We ran HSE06@PBE on β-HfMo₂O₈ (+2% biaxial strain in the (001) plane) and found that its calculated smallest direct gap is 4.709 eV. When AsAlB2N4 (P3m1) is calculated with PBE+D3(BJ), the volume is 9.8 Å³ per atom. When monoclinic NiPtGeSi (Pm) is calculated with PBE, the density of states within about 0.2 eV of the Fermi level is 0.270 states/eV per atom. We ran r2SCAN on orthorhombic Rb₂Li₃FeO₄ (Ibam) and found that its net moment is 0.50 μB per atom. We ran r2SCAN on orthorhombic ZrTiSiGe (Pmmm) (+2% uniaxial strain along [001]) and found that its volume is 17.3 Å³ per atom. When HfSSe (P3m1) (-1.5% uniaxial strain along [0001]) is calculated with MACE-MPA-0+D3(BJ) (machine-learned potential) (remark: without LO-TO splitting), the top optical phonon is 308 cm⁻¹. When monoclinic TiV₂NbO₈ (Pm) is calculated with PW91, the net moment is 0.21 μB per atom. When orthorhombic YSc₄N₅ (Immm) (-1.5% biaxial strain in the (001) plane) is calculated with PBE, the energy relative to the unstrained cell is 7.918 meV/atom and the mean in-plane stress, positive in tension is -6.780 GPa. We ran LDA on trigonal TiSn₂SSe₅ (P3m1) (+1.5% uniaxial strain along [11-20]) and found that its calculated band gap is 0.00 eV. We ran AM05 on tetragonal In₂SbAs (P4̄m2) (remark: doubtful: it includes the strain energy of another functional's geometry) and found that its energy relative to the I-42d structure is 12.87 meV/atom. When hcp Li (P63/mmc) is calculated with revPBE, the density of states within about 0.2 eV of the Fermi level is 0.489 states/eV per atom and the mean Fermi velocity is 7.980 10⁵ m/s. We ran PBEsol on TiP-type ZrP and found that its density is 5.599 g/cm³, its mean distance to the nearest neighbour is 2.595 Å, its lattice constant a is 3.661 Å, its lattice constant c is 12.49 Å and its mean distance from the P site to its 6 nearest neighbours is 2.629 Å. When it is measured, the density is 5.57 g/cm³ (β, X-ray) and a = 3.677, c = 12.52 Å (β, hexagonal TiP type, X-ray powder diffraction).